Computed values

With r2SCAN meta-GGA, we obtain for L10 TiGa (P4/mmm) a pressure coefficient of the highest-frequency mode of 4.0 cm-1/GPa, a mode gamma of the highest-energy phonon of 1.86, a minimum mode Grüneisen parameter for frequencies at or above 50 cm-1 of 1.75 and a modulus of volume elasticity of 126 GPa. With r²SCAN + SOC, we obtain for Cd4ZnO5 (I4) (remark: The undoped crystal's own electrons and holes change the coefficient by 10 μV/K or more up to 10¹⁹ per cm³ at 300 K, up to 10²⁰ at 600 K and up to 10²⁰ at 900 K, and the second set's often at heavier doping and lower temperature too. Those values, of which some even have their sign reversed, hang on the gap, and on giving electrons and holes the same relaxation time. r2SCAN usually makes a gap too narrow. HSE06 gives these bands a gap of 1.05 eV) an intrinsic Seebeck coefficient along the a axis at 300 K of -168 μV/K, an intrinsic Seebeck coefficient along the a axis at 600 K of -87 μV/K, an intrinsic Seebeck coefficient along the a axis at 900 K of -67 μV/K, a c-axis Seebeck coefficient αc (undoped, T = 300 K) of -263 μV/K, a c-axis Seebeck coefficient αc (undoped, T = 600 K) of -98 μV/K and a c-axis Seebeck coefficient αc (undoped, T = 900 K) of -60 μV/K. Calculations on Ca3CuIrO6 (C2/c) with r2SCAN meta-GGA yield a phonon cutoff frequency of 662 cm-1, a phonon band centre of 311 cm-1, a Debye temperature from the mean phonon frequency of 597 K, a largest frequency gap in the phonon band structure of 12 cm-1, a ZPVE of 57.9 meV atom⁻¹ and a constant-volume specific heat capacity at 298 K of 0.472 J g⁻¹ K⁻¹. Calculations on mobile holes (h⁺) in Ca2Ge3O8 (C2/m) with HSE06 + SOC yield an absolute Seebeck coefficient S(T = 300 K) at doping level N = 1e+18 cm⁻³ of 778 μV/K, an absolute Seebeck coefficient S(T = 300 K) at doping level N = 1e+19 cm⁻³ of 580 μV/K, an absolute Seebeck coefficient S(T = 300 K) at doping level N = 1e+20 cm⁻³ of 382 μV/K and an absolute Seebeck coefficient S(T = 300 K) at doping level N = 1e+21 cm⁻³ of 185 μV/K.